Computed values

With PBEsol, we obtain for trigonal Cd₃Mg₃S₅Se (P3m1) an electron effective mass of 0.17 m_e.

Calculations on a sheet of Ga6TeSe2S3 (+1.6% uniaxial strain along a shortest lattice vector) with r2SCAN yield an electron effective mass of 0.20 m_e.